Computed values

## clean, 2×1-reconstructed three-layer Ge film on Si(001), reaction SiH3CH3(g) → SiH2CH3* + H* (dissociative adsorption) at the two atoms of one dimer (bare Ge and bare Ge), 2.36 nm² cell
rev-vdW-DF2//r2SCAN+rVV10 results
remark: not checked against measurements
adsorption energy before reaction (negative if bound): -0.38 eV
reaction energy (from the separated reactants to the product): -1.22 eV

## clean Si(001)-2×1 with rebonded SB steps, reaction AsH3(g) → AsH2* + H* (dissociative adsorption) at two neighbouring rebonded atoms at a step's foot (bare Si and bare Si), 4.73 nm² cell
RPBE//r2SCAN+rVV10 results
remark: not checked against measurements; the steps were kept buckled, though a level form with spins is lower in some methods
adsorption energy before reaction (negative if bound): -0.08 eV

## α-cristobalite SiO2(101) surface with a coverage of 4.9 F/nm², etch step (*O)SiF3 + CHF3(g) → *OCHF2 + SiF4(g) (CHF3 breaking the last Si-O back bond; once the site has reacted with 2 HF), 1.63 nm² cell
rev-vdW-DF2//r2SCAN+rVV10 results
remark: not checked against measurements
adsorption energy before reaction (negative if bound): -0.16 eV
reaction energy (from the separated reactants to the separated products): -0.07 eV
reaction energy (from the separated reactants to the adsorbed products, before desorption): -0.22 eV
desorption energy of the gaseous product: 0.15 eV

## bare (100) surface of MgO, etch step SF4(g) → F (on 1 Mg) + SF3 (on 2 Mg and 1 O) (SF4 breaking its S-F bond), 1.41 nm² cell
HSE06-D3(BJ)//r2SCAN+rVV10 results
remark: not checked against measurements; the path starts from an adduct
adsorption energy before reaction (negative if bound): -1.34 eV

## Ge(100)-(2×1) with OH-Ge-Ge-H dimers, all oriented the same way along the row, reaction O-H* + AlCl3 → O-AlCl2* + HCl (first ligand exchange), 1.28 nm² cell
ωB97M-V//r2SCAN+rVV10 results
remark: not checked against measurements
adsorption energy before reaction (negative if bound): -2.43 eV
reaction energy (from the separated reactants to the separated products): -1.30 eV
reaction energy (from the separated reactants to the adsorbed products, before desorption): -1.54 eV
desorption energy of the gaseous product: 0.24 eV

## β-Si3N4(0001) with NH2 and NH coverages of 6.0 and 6.0 nm⁻², etch step (*N)2(*NH)Si(OCH3) + HF(g) → (*N)2(*NH)SiF + CH3OH(g) (HF replacing OCH3), 1.50 nm² cell
HSE06-D3(BJ)//r2SCAN+rVV10 results
remark: not checked against measurements
adsorption energy before reaction (negative if bound): -0.65 eV
reaction energy (from the separated reactants to the separated products): -0.42 eV
reaction energy (from the separated reactants to the adsorbed products, before desorption): -0.83 eV
desorption energy of the gaseous product: 0.41 eV

## hydroxylated monoclinic HfO2(-111) surface with terminal and bridging OH densities of 2.3 and 2.3 nm⁻², respectively, reaction O-H* + TaCl5 → O-TaCl4* + HCl (first ligand exchange), 1.31 nm² cell
r2SCAN+rVV10 results
remark: not checked against measurements; other bonds change too
adsorption energy before reaction (negative if bound): -3.07 eV
reaction energy (from the separated reactants to the separated products): -1.26 eV
reaction energy (from the separated reactants to the adsorbed products, before desorption): -1.94 eV
desorption energy of the gaseous product: 0.68 eV

## otherwise H-covered Si(001)-2×1, reaction Si2H6(g) → SiH3* + SiH3* (dissociative adsorption; SiH3 goes to the Si atom and SiH3 to the Sn atom) at the two atoms of one dimer (bare Si and bare Sn), 2.36 nm² cell
HSE06-D3(BJ)//r2SCAN+rVV10 with a ωB97M-V cluster correction results
remark: not checked against measurements
adsorption energy before reaction (negative if bound): -0.63 eV

## 4H-SiC(0001), with one H on each top Si atom, reaction Si-H* + MoO2Cl2 → Si-MoO2Cl* + HCl (ligand exchange on a hydrogen-ended surface), 0.98 nm² cell
RPBE//r2SCAN+rVV10 results
remark: not checked against measurements; on the hexagonally stacked one of this polytype's two terraces
adsorption energy before reaction (negative if bound): 0.14 eV
reaction energy (from the separated reactants to the separated products, at the best site found): 1.73 eV

## otherwise clean GaAs(110), reaction H2(g) + CH3* → H* + CH4(g) (exchange with a surface group; the molecule's H atom bonds to the surface group's C atom, and the rest of the molecule stays on the surface) at a surface Ga atom, a neighbouring As bears H, 1.35 nm² cell
r2SCAN+rVV10 results
remark: not checked against measurements
adsorption energy before reaction (negative if bound): -0.08 eV
reaction energy (from the separated reactants to the separated products): -0.02 eV
reaction energy (from the separated reactants to the adsorbed products, before desorption): -0.24 eV
desorption energy of the gaseous product: 0.21 eV

## clean GaN(000-1)-(2×2) with Ga adatoms, reaction CH4(g) → CH3* + H* (dissociative adsorption; CH3 goes to the Ga adatom and H to the N rest atom) at an adatom and the nearest rest atom (bare Ga and bare N), 1.05 nm² cell
HSE06-D3(BJ)//r2SCAN+rVV10 results
remark: not checked against measurements
adsorption energy before reaction (negative if bound): -0.24 eV
reaction energy (from the separated reactants to the product): -2.76 eV